Simulation summary

Within revPBE, NaYZr2O6 (Fm-3m, #225) (remark: doubtful: it includes the strain energy of another functional's geometry) is found to have a ΔH_f of -2.78 eV atom⁻¹. Within PET-MAD-S 1.6 (machine-learned potential), TaGe (P6_3/mmc, #194) is found to have a ΔH_f of 0.35 eV atom⁻¹. spinel MgSc2S4 (initial symmetry I-42d) was studied in DFT (PBEsol), where its ΔH_f equals -1.84 eV atom⁻¹. CuNiO2 (P-4m2, #115) was studied in DFT (PBE) (remark: doubtful: it includes the strain energy of another functional's geometry), where its ΔH_f equals -0.68 eV atom⁻¹. AsAlN2 (P3m1) was studied in AM05, where its ΔH_f equals -0.31 eV atom⁻¹. HfZrTaN3 (P3m1) was studied in SevenNet-0 (machine-learned potential), where its ΔH_f equals -1.48 eV atom⁻¹. TiNbGe4 (Amm2, #38) was studied in DFT (PBE), where its ΔH_f equals -0.30 eV atom⁻¹. Within DFT (PBE), Al2ZrO5 (Cmcm) (remark: doubtful: it includes the strain energy of another functional's geometry) is found to have a ΔH_f of -3.10 eV atom⁻¹.